DFT results

Crystal	Symmetry	Case	Theory	Remark	Result
Hf$_2$ZrTiSe$_8$	P2/m	two-dimensional (2D) nanosheet, 1L nanosheet	HSE06+D3	-	energy of cleavage 0.25 J m⁻²
Cs$_2$Ga$_2$As$_2$O	C2/m	(110) surface, film 3.8 angstroms in thickness	HSE	-	valence band maximum below the vacuum level 3.48 eV
CuAu2Sn4	P-1	-	r²SCAN	-	electronic DOS in a window of about ±0.4 eV centered on the Fermi energy 0.350 states/eV per atom
ScZr5Ru4	P4/mmm	(101) surface, 12.7 Å film	HSE	-	calculated electronic band gap 0.00 eV
CaMg$_2$PBi	P3m1	(11$\bar{2}$0) surface, film 4.5 angstroms in thickness	PET-OMAD-S+D3(BJ) (machine-learned potential)	-	surface energy per unit area 0.88 J m⁻²
NiAg$_2$Cu$_5$	Pmmm	substitutional zinc on the copper site (Zn$_\text{Cu}$) (next to 2 Ag and 10 Cu), 1 out of 20	r²SCAN	-	substitution energy E$_{sub}$ -0.37 eV
Y$_5$AuSe$_4$	I4/m	(100) surface, film 18.1 angstroms in thickness	N12	-	E$_{vac}$ − E$_F$ 2.55 eV
CaYAgCu	F$\bar{4}$3m	substitutional zinc on the silver site (Zn$_\text{Ag}$), 1 out of 8	r²SCAN	-	electronic DOS in a window of about ±0.4 eV centered on the Fermi energy 0.670 states/eV per atom
HfNi$_2$As$_2$	P$\bar{3}$m1	neutral hafnium-on-nickel antisite (Hf$_\text{Ni}$), 30 atoms per supercell, pure elements as reference	GGA-PBEsol	-	defect formation enthalpy ΔH$_f$ 0.09 eV
Hf3IrAu2Al3	P-62m	(10-10) surface, 17.3 Å film	r²SCAN	-	electronic DOS in a window of about ±0.2 eV centered on the Fermi energy 0.450 states/eV per atom
Ag5Cu	Amm2	(010) surface, 5.6 Å film	MEAM (force field)	-	surface energy per unit area 0.92 J m⁻²
Cu$_4$Al	P$\bar{3}$m1	(0001) surface, film 20.3 angstroms in thickness	GGA-PBEsol	doubtful	E$_{vac}$ − E$_F$ 5.06 eV